Simulation summary

single Mg adatom on the Al(100) surface | GGA-PBEsol (remark: the same calculation in r2SCAN+rVV10 missed its lab check on metal adatoms) | E$_{ad}$, free-atom reference (negative for exothermic adsorption) -1.452 eV